First-principles data

Task: estimate the SCAN result for AgBa2Sb (R3m).
Answer: computed Eg 0.7 eV

Task: estimate the HSE06 result for W2TaSi6 (C222).
Answer: computed Eg 0.0 eV

Q: What does TASK give for BeGaAlTe4 (I-4) (+1.6% biaxial strain in the (001) plane, other dimensions held)?
A: The computed Eg is 1.9 eV.

Task: estimate the WC result for CaCsP (P4/nmm) (under 2 GPa).
Answer: computed Eg 1.5 eV

Q: What does evGW@r2SCAN give for MgSc2GeO6 (R-3) (on the lattice of MgY2GeO6)?
A: The computed Eg is 7.3 eV.

Task: estimate the GW (G₀W₀@r2SCAN) result for CsKPb2O3 (C2).
Answer: computed Eg 2.8 eV

Q: What does HSE06+D3(BJ) give for ZnAgCl3 (Cmc2_1)?
A: The computed Eg is 3.9 eV.

Task: estimate the HISS result for BaSiF6 (Fm-3m) (+3% biaxial strain in the (001) plane).
Answer: computed Eg 9.8 eV

Task: estimate the CAM-B3LYP result for B2AsP (P-4m2).
Answer: computed Eg 4.7 eV

Task: estimate the PBEsol result for GeSi3 (P-4m2) (under 1.5 GPa).
Answer: computed Eg 0.2 eV

Q: What does SCAN+rVV10 give for SnGaInZnN4 (Pm)?
A: The computed Eg is 0.0 eV.

Q: What does DD-RSH-CAM give for InCuSiS4 (I-4) (in the unit cell of CuInSiSe4)?
A: The computed Eg is 2.8 eV.

Q: What does LDA give for Sn2TeS6 (P-31m)?
A: The computed Eg is 0.7 eV.

Experimentally, unstrained HgS (hexagonal, P3121) has a band gap of 2.0 eV (300 K).
Q: What does DD-r2SCANH give for cinnabar (mercury sulfide) (P3_221) ((10-10) plane strained biaxially by -4.5%, remaining dimensions unchanged)?
A: The computed Eg is 1.8 eV.

Task: estimate the TM result for ZnCd3STe3 (R3m) (+1.5% isotropic strain within the (11-20) plane).
Answer: computed Eg 0.4 eV

Q: What does HSE06 give for magnesium hexafluorozirconate (MgZrF6) (Fm-3m)?
A: The computed Eg is 9.2 eV.

Q: What does r2SCAN+D3(BJ) give for Al3N2P (I-4m2) (on the lattice of Ga3N2P)?
A: The computed Eg is 0.4 eV.

Task: estimate the HSE06 result for Mg4K2Cs2SbAs3 (I4mm) (+1.5% isotropic strain within the (001) plane).
Answer: computed Eg 1.6 eV

Task: estimate the PBEsol+DMFT result for Ni5Pb (R32) (on the lattice of Pd5Pb).
Answer: computed Eg 0.0 eV

As measured, unstrained Cu3AsS4 (phase not stated) has a band gap of 1.24 eV (298 K).
Q: What does HSE06 give for Cu3AsS4 (P-43m) ([110] axis strained uniaxially by +1%) (remark: doubtful)?
A: The computed Eg is 0.4 eV.

Q: What does PBEsol give for PtCoSi4 (P4/mmm) (under 9 GPa)?
A: The computed Eg is 0.0 eV.

Q: What does DD-RSH-CAM give for ZrHfBa2O6 (P4/mmm) (-1.6% isotropic strain within the (001) plane)?
A: The computed Eg is 5.9 eV.

Task: estimate the r2SCAN+D3(BJ) result for Ca3NF3 (Pm-3m).
Answer: computed Eg 2.5 eV

Q: What does HSE06 give for Ga3Al2P2Sb3 (R3m) (-0.5% biaxial strain in the (0001) plane)?
A: The computed Eg is 0.9 eV.